formula & case & theory & remark & WF after adsorption [eV] \\
\hline
clean cubic TaN(100) in a distorted geometry & intact adsorbed Sn(NMe2)4, adsorbate coverage of 0.65 per nm² & r2SCAN on r2SCAN+rVV10 geometries & the thin slab distorts; the surface is metastable, as it has a lower form; at best metastable, as a reacted form is lower & 2.75 \\